First-principles data

Task: estimate the HSE06+D3 result for Na₅CuSb₂ (Pmma).
Answer: calculated minimum direct band gap 0.91 eV, bandgap calculated with spin–orbit coupling (SOC) 0.80 eV, ρ_calc 3.90 g/cc and energy relative to competing phases 110 meV atom⁻¹

Q: What does r²SCAN give for ScTaNbO₂N₃ (Cmc2₁)?
A: The calculated minimum direct band gap is 1.69 eV.

Q: What does HSE give for selenious anhydride (SeO₂) (P2₁2₁2₁)?
A: The calculated minimum direct band gap is 4.53 eV and the bandgap calculated with spin–orbit coupling (SOC) is 4.28 eV.

Q: What does HSE give for lithium ozonide (LiO₃) (Imm2)?
A: The calculated minimum direct band gap is 3.36 eV.

Task: estimate the HSE result for Cs2Tl8LuAl9Ge10O40 (P-4).
Answer: calculated minimum direct band gap 4.77 eV, ρ_calc 4.55 g/cc and energy relative to competing phases 19 meV atom⁻¹

Q: What does HSE give for CaBi₂O₄ (C2/c)?
A: The calculated minimum direct band gap is 3.72 eV.

Q: What does r²SCAN give for calcium dioxide (CaO₂) (P-6m2)?
A: The calculated minimum direct band gap is 3.62 eV.

Task: estimate the HSE result for GeSeS (Pnna).
Answer: calculated minimum direct band gap 1.63 eV